First-principles data

ZrSiO4 [I41/amd], interstitial Hf, in the lowest form on its migration path by r2SCAN (remark: not checked against measurements) → relaxation volume in charge state +4 with the Fermi level at the valence band maximum 18.4 Å^3, V$_{rel}$ (q = +4, E$_F$ = CBM) 36.1 Å^3
the aqueous cleavage of the Si-N bond of Si(NH2)3-NH2 (a cluster model of silicon nitride) by HF2⁻, 1 further explicit water, etchant at 1 mol/L, associative path by r2SCAN-D4/SMD//B3LYP-D4 (remark: this method missed its lab check; with so few waters the separated reactants lie too high, so the etchant seems too reactive) → Gibbs energy change ΔG for forming the prereaction complex from the separated reactants at 25 °C 19.6 kJ/mol, G(TS1) − G(separated reactants) for Si–F formation at 25 °C 51.6 kJ/mol, Gibbs free energy of the intermediate (adduct) relative to the separated reactants at 25 °C -11.6 kJ/mol, Gibbs free energy of TS2 (Si–N bond cleavage) relative to the separated reactants at 25 °C 13.7 kJ/mol, Gibbs free energy of the product complex relative to the separated reactants at 25 °C -43.2 kJ/mol
HCOOH* dissociation into CHOH* + O* on the Rh(211) surface at an acac coverage of 1.7 nm⁻², 1.78 nm² cell, acac: acetylacetonate by RPBE//rev-vdW-DF2 (remark: not checked against measurements) → reaction energy with each species adsorbed separately -0.14 eV
Sb_4 cluster on a 1T-HfS$_2$ monolayer, minimum-energy configuration found, non-reacted with the surface by HSE06+D3(BJ)//r2SCAN+rVV10 (remark: the same calculation in r2SCAN+rVV10 missed its lab check) → energy per atom to break the cluster up completely into isolated adatoms on the surface 1.79 eV, E$_b$/n relative to isolated gas-phase atoms (positive = bound) 2.53 eV, ΔE of fission into supported clusters of size 2 and 2 3.22 eV
nitrided SiO$_2$/4H-SiC (polar faces), N atom (bonded to 3 Si at 1.72 to 1.73 Å; 4.5 Å from the defect's centre; 1.0 Å into the amorphous SiO2 from the interface at the Si face (0001) of 4H-SiC) at an O vacancy (charge 0; 3.9 Å into the amorphous SiO2 from the interface at the Si face (0001) of 4H-SiC) in a stack by PBEsol ΔSCF on HSE06 geometries (remark: atoms' shifts narrowly missed their lab check; one small model of the interface) → E$_B$(N 1s, with defect) − E$_B$(N 1s, same atom without defect) -0.02 eV, N 1s core-level shift in the initial-state approximation, with respect to the same atom in the absence of the defect -0.01 eV, final-state contribution to the N 1s core-level shift relative to the same atom without the defect -0.01 eV
the reaction AlH(CH3)2* → AlH(CH3)* + CH3* on Al-terminated RuAl(100) precovered with 1.9 tmm per nm², 1.07 nm² cell, tmm: trimethylenemethane by RPBE//rev-vdW-DF2 (remark: this method puts whole depositions too far uphill) → reaction energy with each species adsorbed separately 0.35 eV
CaF2 [Fm-3m], interstitial Au by r2SCAN → QTAIM charge of the Au atom with the defect in the +1 charge state 0.60 e
reaction Mo((CH3)3CN)2(N(CH3)2)2* → Mo(CH3C(CH2)(CH3)N)((CH3)3CN)(N(CH3)2)2* + H* on Mo(321) precovered with 1.8 (CH3)3CN per nm², 1.67 nm² surface supercell by harmonic transition-state theory on optB88-vdW//rev-vdW-DF2 (remark: the same calculation in rev-vdW-DF2 missed its lab check on clean surfaces' barriers; it may split as it lands; may be too fast, as any rise to the separated fragments isn't counted) → log10 of the forward rate coefficient in s⁻¹ at 200 °C 6.8, log10 of the forward rate coefficient in s⁻¹ at 300 °C 7.7, log10 of the forward rate coefficient in s⁻¹ at 400 °C 8.3
ferroelectric orthorhombic hafnium oxide, titanium on the hafnium site, charge -1, spin 1/2, about C1 symmetry, nucleus: Hf with 7 O at 2.05 to 2.27 Å, 3.54 Å from the atom with the most spin by HSE06 (remark: hardly checked against measurements for such a metal; the electron may be partly the host's own; the isotropic part lacks core polarization) → ¹⁷⁷Hf A-tensor eigenvalue of smallest magnitude 4.43 MHz, principal component of A(¹⁷⁷Hf) with the second-largest magnitude 4.64 MHz, ¹⁷⁷Hf HFC principal value A$_{ii}$ (greatest in magnitude) 5.15 MHz
cubic ZnS (F-43m) with In on 1.56% of the Zn sites (4.0×10²⁰ cm⁻³), periodic array of neutral dopants, at the undoped r2SCAN lattice, no spin-orbit coupling by LAK on r2SCAN geometries (remark: not checked against measurements) → VBM shift upon doping, with host-core alignment 0.003 eV, valence-band-edge spectral weight after doping 99 %, In character of the VBM 0.2 %, E$_v$(minority spin) − E$_v$(majority spin) 0.008 eV
Ge(110):H (1 H per top Ge), etch step (*Ge)(*GeH)2Ge(NH2) + HCl(g) → (*Ge)(*GeH)GeCl(NH2) + *GeH2 (HCl breaking the Ge-Ge chain bond), 1.36 nm² supercell by transition-state theory on HSE06-D3(BJ)//r2SCAN+rVV10 (remark: r2SCAN+rVV10 missed its lab check on barriers; a higher saddle may lie on the way) → common logarithm of the rate in s⁻¹ per empty site for crossing the barrier from the gas at 1 Torr and 25 °C -21.6, common logarithm of the rate in s⁻¹ per empty site for crossing the barrier from the gas at 1 Torr and 250 °C -11.1, common logarithm of the rate in s⁻¹ per empty site for crossing the barrier from the gas at 1 Torr and 600 °C -5.5
In-Ga-Zn oxide (amorphous, 1:1:2 metal atomic ratio), O atom (bonded to 1 Ga and 3 Zn; 2.91 Å from the defect) at an O vacancy with one H 2.1 Å away (charge -1; as H on metal; the missing O was bonded to 2 Ga and 1 Zn; the metals nearest to the vacant site are Ga at 1.4 Å, Ga at 1.4 Å, Zn at 2.1 Å, In at 3.1 Å and Zn at 3.1 Å) by r2SCAN (remark: such values missed their lab check; a learned potential made the glass; metals trap two of the electrons, and in HSE06 such forms are almost never as stable as charge +1) → ¹⁷O quadrupole coupling constant (C_Q) 2.32 MHz, asymmetry parameter of the nuclear quadrupole interaction 0.74
F_O-doped cubic SrTiO$_3$ (Pm-3m) at 1.23% O-site occupancy (6.2×10^20 cm^-3), periodic neutral impurities, r2SCAN lattice of the undoped host, spin-orbit coupling neglected by TASK on r2SCAN geometries (remark: not checked against measurements; forms that distort the whole host were lower) → ratio of doped to pristine band group velocity at the Fermi level, with supercell folding corrected for 0.98, spectral weight of the unfolded band at the Fermi surface 99 %, contribution of fluorine orbitals to the band on the Fermi surface (FS) 0.0 %, wavefunction weight of the undoped band on the replaced atom at k$_F$ 0.0 %
amorphous In-Ga-Zn oxide (In:Ga:Zn = 10:1:1), Zn atom (bonded to 4 O; 3.94 Å from the defect) at interstitial H (charge -1; as a hydroxyl; nearest metals In at 2.4 Å, In at 2.7 Å, In at 2.8 Å, Ga at 2.9 Å and In at 3.4 Å) by r2SCAN (remark: not checked against measurements; a learned potential made the glass; the structure isn't a minimum in HSE06; it may ionize in a larger cell; metals trap two of the electrons, and in HSE06 such forms are almost never as stable as charge +1; includes a lasting rearrangement of the glass; without the cell's charged background, about 0.2 eV higher per unit of positive charge; with the core hole its sign may differ) → initial-state Zn 1s binding energy relative to the average for zinc in the defect-free film 0.14 eV, Zn 1s binding energy shift in the initial-state approximation, relative to the same atom without the defect 0.21 eV
F⁻-mediated splitting of SiF$_3$-OSiH$_3$ (SiO$_2$ model cluster) at its Si–O bond under aqueous conditions, extra explicit waters: 4, etchant: 1 M, mechanism: associative by r2SCAN-D4/SMD//B3LYP-D4 (remark: this method missed its lab check) → Gibbs free energy of the product complex relative to the separated reactants at 25 °C -30.8 kJ/mol
the reaction CoCl2* → CoCl* + Cl* on Si-terminated CoSi2(111) precovered with 9.0 Cl per nm², 1.12 nm² cell by harmonic transition-state theory on RPBE//rev-vdW-DF2 (remark: the surface itself rearranges; the layer rearranges into a higher form than its reference, and a lower one may exist; an adsorbed state may be short-lived; the saddle has no imaginary mode on a rigid slab; may include a further rebuilding of the surface; the saddle is mainly another motion than the bond's breaking; the reactant is unbound in this method, so this means little) → log10 of the forward rate coefficient in s⁻¹ at 200 °C 4.2, log10 of the forward rate coefficient in s⁻¹ at 300 °C 5.7, log10 of the forward rate coefficient in s⁻¹ at 400 °C 6.7
near-interface As dangling bond in Al$_2$O$_3$/In$_{0.5}$Ga$_{0.5}$As(110) with two As-Ga back bonds and one As-In back bond, 1.0 Å into the In0.5Ga0.5As from interface 1, the upper (110) face of In0.5Ga0.5As against Al2O3, total charge 0, reaction: As• + NH3 → As-NH2 + H by r2SCAN+rVV10 (remark: one path at one site in one model; the released atom ends up bonded, not free; an end point may not be fully relaxed; not checked against measurements) → energy of the final state with respect to the neutral dangling bond plus free NH$_3$ 0.80 eV
rs-AlN with 16.7 cation% Ca and 16.7 cation% Sn, cell and ions relaxed to zero stress, single Al$_{32}$Ca$_8$Sn$_8$N$_{48}$ SQS cell by r2SCAN+rVV10 (remark: not checked against measurements) → a-axis length 4.314 Å
an extra Au atom in amorphous Ta50C25N25, relaxed from the largest voids, mean over sites by RPBE on r2SCAN geometries (remark: the same calculation in r2SCAN missed its lab check; a learned potential made the glass; other atoms move most in some hops; an estimate, as the glass settled further at some sites; single hops understate the barrier to diffusion) → solution energy at the saddle point of the lowest-barrier hop, relative to bulk Au 3.49 eV
amorphous In2O3, O atom (bonded to 4 In; 3.88 Å from the defect) at an O vacancy with one H 2.1 Å away (charge -1; as H on metal; the missing O was bonded to 3 In; the metals nearest to the vacant site are In at 1.6 Å, In at 1.8 Å, In at 2.1 Å, In at 3.6 Å and In at 3.8 Å) by r2SCAN (remark: such values missed their lab check; a learned potential made the glass; it may ionize in a larger cell; metals trap two of the electrons, and in HSE06 such forms are almost never as stable as charge +1) → ¹⁷O quadrupole coupling constant (C_Q) -2.41 MHz, asymmetry parameter of the nuclear quadrupole interaction 0.39
wurtzite GaN co-doped with Sr (16.7% of cation sites) and Ge (16.7% of cation sites), stress-free, single Ga$_{32}$Sr$_8$Ge$_8$N$_{48}$ special quasirandom structure, collective polarization reversal through the hexagonal-BN-like intermediate by HSE06 on r2SCAN+rVV10 geometries (remark: not checked against measurements) → barrier height for polarization switching 448.4 meV per formula unit
adatom of Ti on free-standing puckered monolayer SnSe by HSE06 (remark: the same atoms are lower as another defect; an unsure charge correction; such values missed their lab check) → (2+/+) double donor level above the valence band 0.70 eV, (2+/+) double donor level below the conduction band 0.90 eV, vacuum-referenced (+2/+1) charge transition level -4.08 eV
hexagonal lanthanum oxide [P$\bar{3}$m1, No. 164], hafnium on the lanthanum site complexed with an oxygen interstitial, charge +1, at a 6-fold site of O, C1 symmetry, local vibrational mode: the only one found about its light atoms, mainly a stretch of O-O by PBEsol at r2SCAN's lattice (remark: its lab check passed, but had no case like this) → harm. freq. 882 1/cm
amorphous In-Ga oxide (In:Ga = 2:1), In atom (bonded to 5 O; 3.58 Å from the defect) at interstitial H (charge -1; as a hydroxyl; nearest metals In at 2.6 Å, In at 2.6 Å, Ga at 2.8 Å, Ga at 2.9 Å and In at 2.9 Å) by r2SCAN (remark: such values missed their lab check, which had only other elements; a learned potential made the glass; it may ionize in a larger cell; metals trap two of the electrons, and in HSE06 such forms are almost never as stable as charge +1; includes a lasting rearrangement of the glass; the sign means little, as η is near 1) → quadrupole coupling constant C_Q of ¹¹⁵In -102 MHz, asymmetry parameter of the nuclear quadrupole interaction 0.95